First-principles data

With HSE12, we obtain for tetragonal MoB (+1.6% biaxial strain in the (100) plane) a lowest optical phonon at the zone centre (negative if imaginary) of 160.6 cm⁻¹.